Within r2SCAN, an O atom (bonded to 1 In, 1 Ga and 1 Zn; 3.97 Å from the defect) at an O vacancy holding one H (charge -1; as H on metal; the missing O was bonded to 2 In and 1 Zn; nearest metals In at 1.8 Å, In at 1.8 Å, Zn at 2.0 Å, Ga at 3.0 Å and Ga at 3.4 Å) in a-InGaZnO₄ obtained at a quenching rate of 3 K ps⁻¹ (remark: such values missed their lab check; a learned potential made the glass; metals trap two of the electrons, and in HSE06 such forms are almost never as stable as charge +1) is found to have an oxygen-17 quadrupolar coupling C_Q of 4.77 MHz and a ηQ of 0.29.